Calculated properties

compound  system  method  remark  result
amorphous HfO2 with 6.7×10¹⁴ OH/cm²  reaction [C4H9S]* + MoO2Cl2 → Cl* + [C4H9S]MoO2Cl at a full inhibitor layer of butanethiol (bound by BuSH + OH* → C4H9S* + H2O; 3.3 per nm²), less one molecule per cell,, supercell area of 1.19 nm²  optB88-vdW//r2SCAN+rVV10  not checked against measurements; one patch of a glass that a learned potential made  reaction energy with the products still adsorbed, referenced to the separated reactants -0.87 eV; ΔEr for non-interacting reactants going to non-interacting products 0.21 eV
reaction Rh(acac)3* → Rh(CH3C(O)CHC(CH2)O)(acac)2* + H* on Rh(111) precovered with 15.9 Si per nm²  1.57 nm² cell, acac: acetylacetonate  RPBE//rev-vdW-DF2  this method puts whole depositions too far uphill  energy of reaction with all species adsorbed separately 1.46 eV
amorphous Al2O3 with 7.2×10¹⁴ OH/cm²  reaction [C2F3O2]* + MoO2Cl2 → Cl* + [C2F3O2]MoO2Cl* at a full inhibitor layer of CF3COOH (bound by CF3COOH + OH* → C2O2F3* + H2O; 3.6 per nm²), less one molecule per cell,, supercell area of 1.11 nm²  r2SCAN+rVV10  not checked against measurements; in the adsorbed product the ligand only bridges to the surface; one patch of a glass that a learned potential made; the slab has a lower form  reaction energy with the products still adsorbed, referenced to the separated reactants 0.25 eV
reaction AlH3* + CuCl* → AlH3Cl* + Cu* on Cu(111)  -  optB88-vdW//rev-vdW-DF2  this method puts whole depositions too far uphill  energy of reaction with all species adsorbed separately -0.37 eV
clean GaAs(110)  etch step Cl2(g) → Cl (on 1 As) + Cl (on 1 Ga) (Cl2 breaking its Cl-Cl bond), cell area 1.35 nm²  RPBE//r2SCAN+rVV10  not checked against measurements  ΔE_rxn (separated reactants → product) -2.08 eV
bare Ru(0001)  reaction [C4H9S]* + HfCl4 → Cl* + [C4H9S]HfCl3 at a full inhibitor layer of butanethiol (bound by BuSH → C4H9S* + ½ H2; 5.7 per nm²), 1.57 nm² cell  rev-vdW-DF2//r2SCAN+rVV10  not checked against measurements; the separated products may be too high  ΔEr for non-interacting reactants going to non-interacting products 1.25 eV
amorphous Si36F8O68 representing fluorosilicate glass (SiOF) with 7 at.% F  reaction Si-F + NH3 → Si-NH2 + HF of one molecule with one Si-F bond, single 1.58 Å bond chosen as typical, d(Si–F) = 1.58 Å and d(Si–O) = 1.60, 1.62, 1.62 Å at the attacked Si, leaving F coordinated to 1 Si  r2SCAN on r2SCAN+rVV10 geometries  the same calculation in r2SCAN+rVV10 missed its lab check on reaction energies; the glass is a bond-switching model  energy change on reaction (starting from the free gas and the empty glass, by-product lost to the gas phase, negative if energetically favoured) 0.89 eV
surface reaction AlH3I(ads) + ScI2(ads) → AlH2I(ads) + ScHI2(ads) on Al/Sc-terminated Al3Sc(111)  -  r2SCAN+rVV10//rev-vdW-DF2  this method puts whole depositions too far uphill; a pose with a barely broken bond is lower  energy of reaction with all species adsorbed separately -0.59 eV